crystal; space group; system; functional; remark; hole mass (harmonic mean over directions) [m_e]
C10H10Cl4N2Pt; C2/m, #12; pressurized to 6 GPa; r2SCAN+rVV10+SOC; doubtful; 5.178
AgAlHfSe4; I-4, #82; -; SCAN; -; 1.266